{"compound": "AgCoF4", "space_group": "Cmmm", "method": "DFT-HSE06", "largest local magnetic moment (spin contribution) [μ_B]": 3.247}